Simulation summary

zircon (ZrSiO$_{4}$), Ga$_{\mathrm{i}}$ center, most stable configuration on the diffusion path / DFT-PBEsol (remark: not checked against measurements) / relaxation volume at charge +3, Fermi level at the top of the valence band 11.0 Å3 / defect relaxation volume in charge state +3 at E$_{F}$ = E$_{CBM}$ 23.4 Å3
cubic Y$_{2}$O$_{3}$ (space group Ia-3, #206), Ge$_{\mathrm{Y}}$-Si$_{\mathrm{Y}}$ associate, most favourable atomic arrangement for each defect charge / DFT-HSE06 (remark: not checked against measurements) / defect relaxation volume for q = 0 -8.0 Å3 / (dE_f/dε_∥)_min over orientations, (001) biaxial strain, tension positive, q = 0 32 meV/% / maximum dE_f/dε over defect orientations for biaxial tensile strain in the (001) plane, charge state 0 104 meV/% / strain derivative of the defect formation energy for uniaxial stress along [110] (tensile strain positive), charge state 0, minimum over defect orientations 2 meV/% / strain sensitivity of the defect formation energy under [110] uniaxial tensile stress, signed maximum over orientations (q = 0) 66 meV/%
ZB GaAs, Sn$_{\mathrm{Ga}}$-Zn$_{\mathrm{Ga}}$ associate, most favourable atomic arrangement for each defect charge / DD-r2SCAN / defect relaxation volume for q = 0 10.2 Å3 / (dE_f/dε_∥)_min over orientations, (001) biaxial strain, tension positive, q = 0 -55 meV/% / maximum dE_f/dε over defect orientations for biaxial tensile strain in the (001) plane, charge state 0 -53 meV/% / strain derivative of the defect formation energy for uniaxial stress along [110] (tensile strain positive), charge state 0, minimum over defect orientations -28 meV/% / strain sensitivity of the defect formation energy under [110] uniaxial tensile stress, signed maximum over orientations (q = 0) -26 meV/%
HfSiO4 (space group I41/amd), Ti on Hf's site next to a vacancy of Si, in its lowest form at each charge / DFT-r2SCAN (remark: not checked against measurements) / relaxation volume at charge -1, Fermi level at the top of the valence band 2.1 Å3 / defect relaxation volume in charge state -1 at E$_{F}$ = E$_{CBM}$ -1.9 Å3
C (space group Fd-3m, #227), Si$_{\mathrm{C}}$-C$_{\mathrm{i}}$ associate, most favourable atomic arrangement for each defect charge / DD-r2SCAN / defect relaxation volume for q = 0 19.2 Å3 / (dE_f/dε_∥)_min over orientations, (001) biaxial strain, tension positive, q = 0 -1200 meV/% / maximum dE_f/dε over defect orientations for biaxial tensile strain in the (001) plane, charge state 0 -618 meV/% / strain derivative of the defect formation energy for uniaxial stress along [110] (tensile strain positive), charge state 0, minimum over defect orientations -641 meV/% / strain sensitivity of the defect formation energy under [110] uniaxial tensile stress, signed maximum over orientations (q = 0) -284 meV/%
m-HfO$_{2}$, Sr$_{\mathrm{Hf}}$-Ta$_{\mathrm{Hf}}$ associate, most favourable atomic arrangement for each defect charge / DD-r2SCAN (remark: not checked against measurements) / defect relaxation volume for q = 0 8.9 Å3
zinc blende InP, N$_{\mathrm{P}}$-Va$_{\mathrm{P}}$ associate, most stable configuration on the diffusion path / DFT-r2SCAN (remark: a rival form or path lies close; this method missed its lab check) / relaxation volume at charge -1, Fermi level at the top of the valence band -48.2 Å3 / defect relaxation volume in charge state -1 at E$_{F}$ = E$_{CBM}$ -61.8 Å3
wurtzite GaN (space group P63mc), Ca on Ga's site next to P on N's site, in its lowest form at each charge / DFT-HSE06 (remark: not checked against measurements) / defect relaxation volume for q = 0 24.4 Å3 / dE_f/dε for biaxial strain in the (001) plane, tension positive, q = 0 -638 meV/% / slope of defect formation energy vs. axial tensile strain, uniaxial stress in the [100] direction, q = 0 -217 meV/%
quartz (SiO$_{2}$) (space group P3$_{2}$21, #154), Al$_{\mathrm{Si}}$-S$_{\mathrm{O}}$ associate, most favourable atomic arrangement for each defect charge / DFT-r2SCAN (remark: not checked against measurements) / defect relaxation volume for q = 0 21.8 Å3
corundum (Al$_{2}$O$_{3}$), Ga$_{\mathrm{Al}}$-H$_{\mathrm{i}}$ associate, most favourable atomic arrangement for each defect charge / DD-r2SCAN (remark: not checked against measurements) / relaxation volume at charge -1, Fermi level at the top of the valence band 7.6 Å3 / defect relaxation volume in charge state -1 at E$_{F}$ = E$_{CBM}$ -0.5 Å3 / ∂E^f/∂ε$_{biax}$, (001) plane, tensile ε > 0, q = -1, E$_{F}$ = VBM -449 meV/% / dE^f/dε under [100] uniaxial tension, charge state -1, E$_{F}$ = E$_{V}$ -158 meV/%
m-ZrO$_{2}$, vanadium-on-Zr substitution, most favourable atomic arrangement for each defect charge / DFT-HSE06 (remark: not checked against measurements) / defect relaxation volume for q = 0 -4.2 Å3
rhombohedral LaAlO3 (space group R-3c), Cr on Al's site, in its lowest form at each charge / DFT-HSE06 (remark: rough, as the host's stress is far from linear; not checked against measurements) / relaxation volume at charge +2, Fermi level at the top of the valence band 1.4 Å3 / defect relaxation volume in charge state +2 at E$_{F}$ = E$_{CBM}$ -1.5 Å3